First-principles data

Formula, System, Functional, Remark, Result
polar orthorhombic ZrO2 (space group Pca2_1) with 12.5% of the cations replaced by Y and 6.25% by Mo, "stress-free, one Zr26Y4Mo2O64 SQS, monodomain, 1 = long axis, 3 = polarization direction with fluorite as the nonpolar reference", r2SCAN+rVV10, not checked against measurements, elastic stiffness coefficient c11 (Voigt notation) 304 GPa; elastic stiffness coefficient c22 (Voigt notation) 343 GPa; elastic stiffness coefficient c33 (Voigt notation) 344 GPa; elastic stiffness coefficient c23 (Voigt notation) 112 GPa; elastic stiffness coefficient c13 (Voigt notation) 90 GPa; elastic stiffness coefficient c12 (Voigt notation) 115 GPa
Pca2₁ Hf0.5Zr0.5O2 with 6.25% Ce on the cation sites, "stress-free, one Hf15Zr15Ce2O64 SQS, monodomain, 1 = long axis, 3 = polarization direction with fluorite as the nonpolar reference", r²SCAN, not checked against measurements, elastic stiffness coefficient c11 (Voigt notation) 357 GPa; elastic stiffness coefficient c22 (Voigt notation) 393 GPa; elastic stiffness coefficient c33 (Voigt notation) 385 GPa; elastic stiffness coefficient c23 (Voigt notation) 131 GPa; elastic stiffness coefficient c13 (Voigt notation) 108 GPa; elastic stiffness coefficient c12 (Voigt notation) 141 GPa
"Pca2₁ ZrO2 with 6.25% Sc on cation sites, compensated by vacancies on 1.56% of O sites", "(001) film with εxx = εyy = -1% in the film plane, one quasirandom Zr30Sc2O63 supercell, monodomain, index 1 for the long axis, index 3 for the polarization direction relative to fluorite", r²SCAN, not checked against measurements, elastic stiffness coefficient c11 (Voigt notation) 384 GPa; elastic stiffness coefficient c22 (Voigt notation) 386 GPa; elastic stiffness coefficient c33 (Voigt notation) 397 GPa; elastic stiffness coefficient c23 (Voigt notation) 137 GPa; elastic stiffness coefficient c13 (Voigt notation) 118 GPa; elastic stiffness coefficient c12 (Voigt notation) 163 GPa
Sb-doped wurtzite AlN with Sb on 25% of cation sites, "zero stress, one Al36Sb12N48 special quasirandom structure (SQS), single-domain", LDA, not checked against measurements, elastic stiffness coefficient c11 (Voigt notation) 254 GPa; elastic stiffness coefficient c12 (Voigt notation) 115 GPa; elastic stiffness coefficient c13 (Voigt notation) 107 GPa; elastic stiffness coefficient c33 (Voigt notation) 293 GPa; elastic stiffness coefficient c44 (Voigt notation) 82 GPa
"Sc-doped polar orthorhombic (Pca2_1) HfO2 with Sc on 6.25% of cation sites, compensating vacancies on 1.56% and uncompensated vacancies on 3.12% of the O sites", "stress-free, one Hf30Sc2O61 SQS, monodomain, 1 = long axis, 3 = polarization direction with fluorite as the nonpolar reference", r2SCAN+rVV10, not checked against measurements, elastic stiffness coefficient c11 (Voigt notation) 381 GPa; elastic stiffness coefficient c22 (Voigt notation) 388 GPa; elastic stiffness coefficient c33 (Voigt notation) 382 GPa; elastic stiffness coefficient c23 (Voigt notation) 130 GPa; elastic stiffness coefficient c13 (Voigt notation) 117 GPa; elastic stiffness coefficient c12 (Voigt notation) 152 GPa
wurtzite Al0.67Sc0.33N with Hf on 12.5% of the cation sites and compensating vacancies on 4.17% of the cation sites, "stress-free, one quasi-random Al24Sc16Hf6N48 cell, single domain", HSE06, not checked against measurements, elastic stiffness coefficient c11 (Voigt notation) 276 GPa; elastic stiffness coefficient c12 (Voigt notation) 158 GPa; elastic stiffness coefficient c13 (Voigt notation) 132 GPa; elastic stiffness coefficient c33 (Voigt notation) 166 GPa; elastic stiffness coefficient c44 (Voigt notation) 114 GPa
polar orthorhombic (Pca21) HfO2 with Ba on 3.12% of the cation sites and compensating vacancies on 1.56% of the O sites, "(001) film at -1% biaxial strain, one quasi-random Hf31BaO63 cell, single domain, axis 1 the long one and 3 along the polarization as counted from fluorite", PBEsol, not checked against measurements, elastic stiffness coefficient c11 (Voigt notation) 405 GPa; elastic stiffness coefficient c22 (Voigt notation) 366 GPa; elastic stiffness coefficient c33 (Voigt notation) 378 GPa; elastic stiffness coefficient c23 (Voigt notation) 128 GPa; elastic stiffness coefficient c13 (Voigt notation) 125 GPa; elastic stiffness coefficient c12 (Voigt notation) 163 GPa
Ga-doped wurtzite Zn0.67Mg0.33O with Ga on 12.5% of cation sites and charge-compensating vacancies on 6.25% of cation sites, "zero stress, one Zn23Mg16Ga6O48 special quasirandom structure (SQS), single-domain", r²SCAN, not checked against measurements, elastic stiffness coefficient c11 (Voigt notation) 187 GPa; elastic stiffness coefficient c12 (Voigt notation) 105 GPa; elastic stiffness coefficient c13 (Voigt notation) 92 GPa; elastic stiffness coefficient c33 (Voigt notation) 143 GPa; elastic stiffness coefficient c44 (Voigt notation) 42 GPa
wurtzite-type AlN, "stress-free, single domain", PBEsol, -, elastic stiffness coefficient c11 (Voigt notation) 378 GPa; elastic stiffness coefficient c12 (Voigt notation) 136 GPa; elastic stiffness coefficient c13 (Voigt notation) 107 GPa; elastic stiffness coefficient c33 (Voigt notation) 354 GPa; elastic stiffness coefficient c44 (Voigt notation) 111 GPa
Hf-doped wurtzite GaN with Hf on 6.25% of cation sites and charge-compensating vacancies on 2.08% of cation sites, "zero stress, one Ga44Hf3N48 special quasirandom structure (SQS), single-domain", LDA, not checked against measurements, elastic stiffness coefficient c11 (Voigt notation) 331 GPa; elastic stiffness coefficient c12 (Voigt notation) 136 GPa; elastic stiffness coefficient c13 (Voigt notation) 103 GPa; elastic stiffness coefficient c33 (Voigt notation) 354 GPa; elastic stiffness coefficient c44 (Voigt notation) 86 GPa
wurtzite AlN with B on 8.33% of the cation sites, "(0001) film at 0% biaxial strain, one quasi-random Al44B4N48 cell, single domain", LDA, not checked against measurements, elastic stiffness coefficient c11 (Voigt notation) 414 GPa; elastic stiffness coefficient c12 (Voigt notation) 148 GPa; elastic stiffness coefficient c13 (Voigt notation) 118 GPa; elastic stiffness coefficient c33 (Voigt notation) 385 GPa; elastic stiffness coefficient c44 (Voigt notation) 122 GPa
Sn-doped wurtzite ZnO with Sn on 4.17% of cation sites and charge-compensating vacancies on 4.17% of cation sites, "zero stress, one Zn44Sn2O48 special quasirandom structure (SQS), single-domain", r2SCAN+rVV10, not checked against measurements, elastic stiffness coefficient c11 (Voigt notation) 185 GPa; elastic stiffness coefficient c12 (Voigt notation) 118 GPa; elastic stiffness coefficient c13 (Voigt notation) 98 GPa; elastic stiffness coefficient c33 (Voigt notation) 164 GPa; elastic stiffness coefficient c44 (Voigt notation) 36 GPa
Ga-doped wurtzite ZnO with Ga on 8.33% of cation sites and charge-compensating vacancies on 4.17% of cation sites, "zero stress, one Zn42Ga4O48 special quasirandom structure (SQS), single-domain", HSE06, not checked against measurements, elastic stiffness coefficient c11 (Voigt notation) 195 GPa; elastic stiffness coefficient c12 (Voigt notation) 107 GPa; elastic stiffness coefficient c13 (Voigt notation) 91 GPa; elastic stiffness coefficient c33 (Voigt notation) 195 GPa; elastic stiffness coefficient c44 (Voigt notation) 42 GPa
Sc-doped wurtzite GaN with Sc on 41.7% of cation sites, "(0001) thin film under -2% biaxial strain, one quasirandom Ga28Sc20N48 supercell, monodomain state", LDA, not checked against measurements, elastic stiffness coefficient c11 (Voigt notation) 290 GPa; elastic stiffness coefficient c12 (Voigt notation) 159 GPa; elastic stiffness coefficient c13 (Voigt notation) 141 GPa; elastic stiffness coefficient c33 (Voigt notation) 255 GPa; elastic stiffness coefficient c44 (Voigt notation) 62 GPa
Y-doped wurtzite GaN with Y on 50% of cation sites, "zero stress, one Ga24Y24N48 special quasirandom structure (SQS), single-domain", HSE06, not checked against measurements, elastic stiffness coefficient c11 (Voigt notation) 187 GPa; elastic stiffness coefficient c12 (Voigt notation) 116 GPa; elastic stiffness coefficient c13 (Voigt notation) 113 GPa; elastic stiffness coefficient c33 (Voigt notation) 161 GPa; elastic stiffness coefficient c44 (Voigt notation) 69 GPa
wurtzite GaN with In on 8.33% of the cation sites, "(0001) film at -1% biaxial strain, one quasi-random Ga44In4N48 cell, single domain", r²SCAN, not checked against measurements, elastic stiffness coefficient c11 (Voigt notation) 361 GPa; elastic stiffness coefficient c12 (Voigt notation) 145 GPa; elastic stiffness coefficient c13 (Voigt notation) 100 GPa; elastic stiffness coefficient c33 (Voigt notation) 398 GPa; elastic stiffness coefficient c44 (Voigt notation) 90 GPa
"wurtzite AlN with Sc on 33.3% of the cation sites, with the dopants filling adjacent basal planes in turn", "stress-free, Al32Sc16N48 cell, single domain", HSE06, -, elastic stiffness coefficient c11 (Voigt notation) 316 GPa; elastic stiffness coefficient c12 (Voigt notation) 127 GPa; elastic stiffness coefficient c13 (Voigt notation) 126 GPa; elastic stiffness coefficient c33 (Voigt notation) 269 GPa; elastic stiffness coefficient c44 (Voigt notation) 75 GPa
wurtzite-structure AlN containing 25 at.% magnesium and 25 at.% germanium relative to total cations, "zero stress, one Al24Mg12Ge12N48 special quasirandom structure (SQS), single-domain", r²SCAN, not checked against measurements, elastic stiffness coefficient c11 (Voigt notation) 334 GPa; elastic stiffness coefficient c12 (Voigt notation) 120 GPa; elastic stiffness coefficient c13 (Voigt notation) 95 GPa; elastic stiffness coefficient c33 (Voigt notation) 326 GPa; elastic stiffness coefficient c44 (Voigt notation) 100 GPa
"Pca2₁ Hf0.5Zr0.5O2 with 18.8% In on cation sites, compensated by vacancies on 4.69% of O sites", "stress-free, one Hf13Zr13In6O61 SQS, monodomain, 1 = long axis, 3 = polarization direction with fluorite as the nonpolar reference", r2SCAN+rVV10, not checked against measurements; the polar phase is strongly distorted; a more distorted form of the stress-free polar phase is lower, elastic stiffness coefficient c11 (Voigt notation) 351 GPa; elastic stiffness coefficient c22 (Voigt notation) 391 GPa; elastic stiffness coefficient c33 (Voigt notation) 370 GPa; elastic stiffness coefficient c23 (Voigt notation) 133 GPa; elastic stiffness coefficient c13 (Voigt notation) 107 GPa; elastic stiffness coefficient c12 (Voigt notation) 140 GPa
In-doped wurtzite AlN with In on 33.3% of cation sites, "(0001) thin film under 0% biaxial strain, one quasirandom Al32In16N48 supercell, monodomain state", r2SCAN+rVV10, not checked against measurements, elastic stiffness coefficient c11 (Voigt notation) 328 GPa; elastic stiffness coefficient c12 (Voigt notation) 130 GPa; elastic stiffness coefficient c13 (Voigt notation) 105 GPa; elastic stiffness coefficient c33 (Voigt notation) 333 GPa; elastic stiffness coefficient c44 (Voigt notation) 89 GPa
"polar orthorhombic (Pca21) ZrO2 with La on 3.12% of the cation sites, Al on 3.12% of the cation sites and compensating vacancies on 1.56% of the O sites", "stress-free, one quasi-random Zr30LaAlO63 cell, single domain, axis 1 the long one and 3 along the polarization as counted from fluorite", HSE06, not checked against measurements, elastic stiffness coefficient c11 (Voigt notation) 335 GPa; elastic stiffness coefficient c22 (Voigt notation) 358 GPa; elastic stiffness coefficient c33 (Voigt notation) 359 GPa; elastic stiffness coefficient c23 (Voigt notation) 115 GPa; elastic stiffness coefficient c13 (Voigt notation) 95 GPa; elastic stiffness coefficient c12 (Voigt notation) 124 GPa
Mg-doped wurtzite ZnO with Mg on 66.7% of cation sites, "zero stress, one Mg32Zn16O48 special quasirandom structure (SQS), single-domain", r²SCAN, not checked against measurements, elastic stiffness coefficient c11 (Voigt notation) 205 GPa; elastic stiffness coefficient c12 (Voigt notation) 111 GPa; elastic stiffness coefficient c13 (Voigt notation) 100 GPa; elastic stiffness coefficient c33 (Voigt notation) 167 GPa; elastic stiffness coefficient c44 (Voigt notation) 52 GPa
"Pca2₁ ZrO2 with 18.8% Bi on cation sites, compensated by vacancies on 4.69% of O sites", "stress-free, one Zr26Bi6O61 SQS, monodomain, 1 = long axis, 3 = polarization direction with fluorite as the nonpolar reference", r2SCAN+rVV10, not checked against measurements; a more distorted form of the stress-free polar phase is lower, elastic stiffness coefficient c11 (Voigt notation) 274 GPa; elastic stiffness coefficient c22 (Voigt notation) 270 GPa; elastic stiffness coefficient c33 (Voigt notation) 301 GPa; elastic stiffness coefficient c23 (Voigt notation) 108 GPa; elastic stiffness coefficient c13 (Voigt notation) 86 GPa; elastic stiffness coefficient c12 (Voigt notation) 100 GPa
wurtzite-structure GaN containing 25 at.% magnesium and 25 at.% zirconium relative to total cations, "zero stress, one Ga24Mg12Zr12N48 special quasirandom structure (SQS), single-domain", HSE06, not checked against measurements, elastic stiffness coefficient c11 (Voigt notation) 256 GPa; elastic stiffness coefficient c12 (Voigt notation) 127 GPa; elastic stiffness coefficient c13 (Voigt notation) 113 GPa; elastic stiffness coefficient c33 (Voigt notation) 172 GPa; elastic stiffness coefficient c44 (Voigt notation) 78 GPa